Calculated properties

According to r2SCAN on r2SCAN+rVV10 geometries, a free-standing (011) film of 8 cation layers cut from polar orthorhombic (Pca21) HfO2 (polar axis c, with 2 × (O replaced by 2 F) on each face per 37 Å² cell) (remark: not checked against measurements; includes the effect of the field from its faces' net charge; the bare film is only metastable) has a reaction energy relative to the bare film per O replaced by 2 F, consuming HF and releasing H2O (negative if favorable) of -2.503 eV.
At the PBEsol ΔSCF on HSE06 geometries level, an N atom (bonded to 1 H at 1.03 Å and 3 Si at 1.83 to 1.93 Å; 4.6 Å from the defect's centre; 4.7 Å into the amorphous Si2N2O from the other interface) at an O vacancy (charge +2; 2.8 Å into the amorphous Si2N2O from the interface) in a stack of Si2N2O/Si(001) (remark: atoms' shifts narrowly missed their lab check; one small model of the interface) shows a ΔEB(N 1s) referenced to the average line position inside the a-Si2N2O layer without the defect of 2.85 eV, a nitrogen 1s chemical shift excluding final-state screening, referred to the average photoemission line inside the amorphous Si2N2O film without the defect of 2.79 eV and a final-state contribution to the N 1s core-level shift relative to the mean line inside defect-free amorphous Si2N2O of 0.06 eV.
According to HSE06, the Cd_{Ga}–In_{Ga} pair in GaN (charge +1, spin 1, about C1 symmetry, nucleus: Ga with 4 N at 1.94 Å, 3.9 Å from the atom with the most spin) (remark: the isotropic part lacks core polarization) has a smallest-magnitude principal value of the ⁶⁹Ga hyperfine tensor of -44.9 MHz, an intermediate-magnitude principal value of the ⁶⁹Ga hyperfine tensor of -48.3 MHz and a principal value of A(⁶⁹Ga) with the greatest magnitude of -49.0 MHz.
According to HSE06, O vacancy with 2 added H atoms near the monoclinic HfO2(001)/amorphous SiO2 interface (at a depth of 2.5 Å in monoclinic HfO2 from interface 1) (remark: one site in one model) has a total spin magnetisation in charge state +2 of 0.00 μ_B.
According to r2SCAN+rVV10, the band of the symmetric stretch of H bonded to Ru and Si (mixed with the antisymmetric stretch of H bonded to Ru and Si; 2 modes per cell) at the reacting site after the step SiH3(NiPr2) → SiH3* + NiPr2* on bare (0001)-oriented Ru (slab model with a cell area of 1.0 nm²) (remark: the product may have lower forms) has an assigned motion's contribution to the vibrational band of 70 %.
According to rev-vdW-DF2, the reaction SiH3CH3* → SiH2CH3* + H* on Si-terminated hexagonal MoSi2(10-11) (remark: this method missed its lab check) has an activation barrier relative to the adsorbed reactant of 0.49 eV and an apparent activation energy relative to the gas-phase reactant of 0.15 eV.
At the LDA level, an antiparallel bilayer of GaSe-type AlSe on PtSe2 midway between AbC AccA and AbC BaaB stacking (anion positions in capital letters, lowest plane first, strained to remove the lattice mismatch) (remark: not checked against measurements) shows an energy relative to AbC AccA stacking of 18.88 meV per unit cell, a van der Waals gap (distance between facing atomic planes) of 3.120 Å and an electrostatic potential step Δφ across the slab (vacuum above minus below) of 226.4 mV.
According to rev-vdW-DF2, the Mo(acac)3* → Mo(CH3C(O)CC(CH3)O)(acac)2* + H* step on molybdenum (110) bearing 4.6 adsorbed CH3 per nm² (1.75 nm² cell, acac: acetylacetonate) (remark: this method missed its lab check on clean surfaces' barriers) has an activation barrier relative to the adsorbed reactant of 0.57 eV and a TS energy shift, covered minus clean surface, gas-referenced of 3.38 eV.
According to r2SCAN, a Ti atom (bonded to 3 O at 1.91 to 2.14 Å and 4 N at 2.07 to 2.58 Å; bonded to the added O; 0.4 Å outside the electrode's outer plane) at O on N's site (in the electrode's outer plane) in a stack of TiN(001)/m-ZrO2(010)/TiN(001) (+5.5 O/nm²) (remark: one small model of the interface) has a q_Bader(Ti) in the ground state of 2.13 e.
At the r2SCAN on r2SCAN+rVV10 geometries level, a free-standing (0001) film of 7 cation layers cut from wurtzite (P63mc) AlN (2×2 cell, with 3 × (OH⁻ added on the positive face and H⁺ added on the negative face), doped with 1 Lu for Al per 33 Å² cell, dopants in the outermost cation layer at the polarization's negative face) (remark: the same calculation in r2SCAN+rVV10 missed its lab check) shows a segregation energy of lutetium relative to the middle of the film, negative if favourable of 0.116 eV per Lu.
At the PBEsol on HSE06 geometries level, Sb_{La} in hexagonal La2O3 [P-3m1, #164] (charge +1, spin 1/2, about C3v symmetry, nucleus: La with 7 O at 2.34 to 2.66 Å, 3.65 Å from the atom with the most spin, mean of 3 alike) (remark: this charge is never the stable one) shows a net unpaired spin inside the atomic Voronoi polyhedron of 0.003 electrons.
According to PBE0-D3(BJ) on r2SCAN+rVV10 geometries, the reaction Nb-O + H2S → Nb-SH + H-O of one molecule with one Nb-O bond in Nb2O5 in the amorphous state (for one 3.39 Å Nb–O bond chosen for its low-energy transition state, attacked Nb coordinated by 5 O, leaving O by 2 Nb, Nb–O–Nb angles 113° and 134° to that bond) (remark: not checked against measurements; a learned potential made the glass; other bonds change too; the search is unsure in glasses with a metal; counted from a lower form of the glass) has an energy of the pre-reaction complex relative to the gas-phase molecule and the bare glass of -0.26 eV.